Simulation summary

[MACE-MPA-0 (machine-learned potential)] DyPtPb in F-43m (remark: not the ground state): average volume per atom = 26 Å³/atom
[r2SCAN+D3(BJ)] fcc Ar in Fm-3m, at 6 GPa: average electron effective mass = 0.46 m_e; vs measured: Ar (solid, Fm-3m) at ambient pressure: electron mass 0.5 m_e (from Wannier series of Xe impurity, impurity exciton spectra)
[r2SCAN] Fe6GaGe in P-6m2: lattice parameter a = 5.171 Å, unit-cell parameter c = 4.224 Å, mass per unit volume = 8.105 g cm⁻³, avg. NN distance r_NN = 2.508 Å
[OFR2] Cr2Rh3 in I4/mmm (remark: doubtful: it includes the strain energy of another functional's geometry): formation enthalpy = 0.0 eV per atom
[r2SCAN] Sc7Ge2Te2 in Imm2: average volume per atom = 22 Å³/atom
[B3PW91] HfSi5N8 in I-4, biaxially strained by +3% in the (001) plane: calculated minimum direct energy gap = 4.909 eV
[MACE-MPA-0 (machine-learned potential)] Nb7W6O30 in P3: average volume per atom = 14 Å³/atom
[MACE-MPA-0 (machine-learned potential)] CuHfO3 in R-3: average volume per atom = 12 Å³/atom